We ran optB86b-vdW on r²SCAN geometries on a substitutional Ge impurity at the Si site in NbSi2 (P6_222) (remark: not checked against measurements) and found that its solution energy of Ge relative to bulk Ge and bulk Si is 0.35 eV.
When interstitial Be in RhSi (Pnma) is calculated with PBEsol on r²SCAN geometries (remark: not checked against measurements), the E_sol(Be) vs. bulk Be is 0.38 eV.
We ran RPBE on r²SCAN geometries on an excess P atom in non-crystalline Ru50Ti50 (initially placed in the largest voids and relaxed, averaged over sites) (remark: not checked against measurements; a learned potential made the glass; the glass settled further at some sites) and found that its incorporation energy with respect to bulk P is -1.87 eV and its solution energy at the saddle point of the lowest-barrier hop, relative to bulk P is -0.98 eV.
When a substitutional Ca impurity at the Ir site in IrSi (Pnma) (rich limits from the elemental reference phases or the onset of spontaneous vacancy formation, neglecting secondary compound phases) is calculated with PBEsol on r²SCAN geometries (remark: not checked against measurements), the Ca impurity formation energy in the Ir-rich limit, referenced to bulk Ca is 1.91 eV and the Ca impurity formation energy in the Si-rich limit, referenced to bulk Ca is 0.46 eV.
We ran DD-PBE0 on r²SCAN geometries on an interstitial Sc in organosilicate glass (SiCOH) with a methyl-to-Si ratio of 1 (q = +1, EF = Eg/2 above the VBM, average of the lowest-energy sites of all cells) (remark: not checked against measurements; the glass is a bond-switching model) and found that its formation energy with μ_Sc set to the energy of an isolated Sc atom is -4.00 eV.
When Nb on Al's site in Ta2AlC (P63/mmc) is calculated with DFT-r2SCAN (remark: not checked against measurements), the solution energy of Nb relative to bulk Nb and bulk Al is 0.83 eV.
When a substitutional Ca impurity at the Si site in MoSi2 (I4/mmm) is calculated with optB86b-vdW on r²SCAN geometries (remark: not checked against measurements; may not be converged with the cell's size), the solution energy of Ca relative to bulk Ca and bulk Si is 3.14 eV.
When an interstitial F atom in Nb4N3 (I4/mmm) (minimum-energy configuration, F uptake from F2 gas) is calculated with r²SCAN+rVV10 on rescaled r²SCAN geometries (remark: not checked against measurements; the lowest interstitial has a host atom off its site, which may take a high barrier to reach), the dissolution energy neglecting zero-point vibrations is -1.19 eV and the heat of solution with the ZPE correction calculated in r2SCAN is -1.18 eV.
When a substitutional Y impurity at the W site in W2N (I4_1/amd) is calculated with optB86b-vdW on r²SCAN geometries (remark: not checked against measurements; the host's order may not be its lowest), the solution energy of Y relative to bulk Y and bulk W is -1.40 eV.
We ran r²SCAN on r²SCAN+rVV10 geometries on one CO2 molecule in non-crystalline TiSi2O6 (most favorable site in one cell, center to nearest glass atom 3.13 Å before insertion, shortest contact after insertion 2.54 Å for O–Ti) (remark: not checked against measurements; a learned potential made the glass; for the intact gas, which may also react with the glass) and found that its incorporation energy E_inc (free-gas reference, negative means bound) is -0.31 eV.
When an excess Ni atom in non-crystalline LaAlO3 (q = +2, EF = Eg/2 above the VBM, average of the lowest-energy sites of all cells) is calculated with PBEsol on r²SCAN geometries (remark: not checked against measurements; a learned potential made the glass; this method may prefer other sites), the incorporation energy with respect to bulk Ni is 1.62 eV and the formation energy with μ_Ni set to the energy of an isolated Ni atom is -3.84 eV.
We ran RPBE on r²SCAN geometries on a substitutional Na impurity at the Al site in AuAl2 (Fm-3m) (remark: not checked against measurements) and found that its solution energy of Na relative to bulk Na and bulk Al is 1.13 eV.
We ran RPBE on r²SCAN geometries on a substitutional In impurity at the Al site in RuAl (Pm-3m) (rich limits from the elemental reference phases or the onset of spontaneous vacancy formation, neglecting secondary compound phases) (remark: not checked against measurements) and found that its In impurity formation energy in the Ru-rich limit, referenced to bulk In is 0.85 eV and its In impurity formation energy in the Al-rich limit, referenced to bulk In is 2.12 eV.
We ran RPBE on rescaled r²SCAN geometries on an interstitial B atom in Nb (Im-3m) (lowest-energy site, B coordinated by 6 Nb, B from B2H6 with H2 released) (remark: the same calculation in r2SCAN missed its lab check on heats of solution) and found that its dissolution energy neglecting zero-point vibrations is 0.15 eV and its heat of solution with the ZPE correction calculated in r2SCAN is -0.17 eV.
When a substitutional Ca impurity at the Si site in NiSi2 (Fm-3m) is calculated with PBEsol on r²SCAN geometries (remark: not checked against measurements), the solution energy of Ca relative to bulk Ca and bulk Si is 1.32 eV.
We ran r²SCAN+rVV10 on r²SCAN geometries on one Ir interstitial in porous carbon-doped oxide (SiCOH) with a methyl-to-Si ratio of 2/3 (q = +1, EF = Eg/2 above the VBM, average of the lowest-energy sites of all cells) (remark: not checked against measurements; the glass is a bond-switching model) and found that its incorporation energy with respect to bulk Ir is 4.46 eV and its formation energy with μ_Ir set to the energy of an isolated Ir atom is -3.12 eV.
We ran optB86b-vdW on r²SCAN geometries on a substitutional Rh impurity at the Si site in WSi2 (I4/mmm) (remark: not checked against measurements; may not be converged with the cell's size) and found that its solution energy of Rh relative to bulk Rh and bulk Si is 2.01 eV.
We ran RPBE on r²SCAN geometries on Li on Al's site in Ru2Al3 (I4/mmm) (the lowest of the inequivalent sites, rich limits set by the pure elements or spontaneous vacancies, ignoring other compounds) (remark: not checked against measurements) and found that its Li impurity formation energy in the Ru-rich limit, referenced to bulk Li is 0.30 eV and its Li impurity formation energy in the Al-rich limit, referenced to bulk Li is 1.42 eV.
We ran DD-PBE0 on r²SCAN geometries on an excess Au atom in non-crystalline La2O3 (q = +1, EF = Eg/2 above the VBM, average of the lowest-energy sites of all cells) (remark: not checked against measurements; a learned potential made the glass; the glass settled further in some cells) and found that its formation energy with μ_Au set to the energy of an isolated Au atom is -2.09 eV.
We ran r²SCAN+rVV10 on r²SCAN geometries on an extra Rh atom in amorphous LaAlO3 (charge +2, Fermi level at mid-gap, mean over cells' lowest sites) (remark: not checked against measurements; a learned potential made the glass) and found that its incorporation energy with respect to bulk Rh is 2.23 eV and its formation energy with μ_Rh set to the energy of an isolated Rh atom is -3.55 eV.
We ran RPBE on rescaled r²SCAN geometries on the V_B–O complex in NbB2 (P6/mmm) (O adjacent to 1 B, including the cost of creating the vacancy, H2O as O source with H2 as by-product, elemental reservoir for the removed B) (remark: not checked against measurements; the real crystal is probably full of vacancies, unlike this ideal one) and found that its dissolution energy neglecting zero-point vibrations is 3.68 eV and its heat of solution with the ZPE correction calculated in r2SCAN is 3.47 eV.
We ran PBEsol on r²SCAN geometries on a substitutional Bi impurity at the B site in HfB2 (P6/mmm) (rich limits from the elemental reference phases or the onset of spontaneous vacancy formation, neglecting secondary compound phases) (remark: not checked against measurements; may not be converged with the cell's size) and found that its Bi impurity formation energy in the Hf-rich limit, referenced to bulk Bi is 9.74 eV and its Bi impurity formation energy in the B-rich limit, referenced to bulk Bi is 11.36 eV.
We ran PBEsol on r²SCAN geometries on an interstitial Pd atom in ZrSi2 (Cmcm) (remark: not checked against measurements) and found that its E_sol(Pd) vs. bulk Pd is -0.16 eV.
When an excess Mo atom in non-crystalline Na2Si2O5 (q = +3, EF = Eg/2 above the VBM, average of the lowest-energy sites of all cells) is calculated with DFT-r2SCAN (remark: not checked against measurements; a learned potential made the glass), the incorporation energy with respect to bulk Mo is 2.63 eV and the formation energy with μ_Mo set to the energy of an isolated Mo atom is -2.99 eV.